First-principles data

* trirutile zinc tantalate: LDA calculated widest gap near the Fermi level 2.713 eV, calculated gap between filled and empty levels 2.713 eV; vs observed: ZnTa2O6 (Pbcn): band gap 4.36 eV